Mn5Si3-type Zr5Si3 | r2SCAN (remark: the crystal is unstable) | energy liberated on incorporation of H2 2.10 eV per molecule
InGa3O6 (P-1) | r2SCAN | shear modulus of elasticity 70 GPa | E-modulus 184 GPa
CuScSeS (C2/m) | r2SCAN | calculated band-gap energy 1.0 eV
Fe4Ni5Zn (Pmmm), (015) surface | r2SCAN | specific surface energy 2.1 J m-2
Mn2V3O8 (C2/m) | r²SCAN+U+rVV10 | largest local moment 4.13 μB | magnetization 0.00 T | magnetic energy difference ΔE = E_other − EFM (lowest-energy other order) -4 meV per magnetic atom
Mo2Fe3Si (P6_3/mmc) | OFR2 | calculated band-gap energy 0.0 eV
zinc-blende GaBi (F-43m) | r²SCAN+rVV10 | calculated band-gap energy 0.0 eV
Sc3Cu2Ga (P-3m1), (10-10) surface | r2SCAN | specific surface energy 1.5 J m-2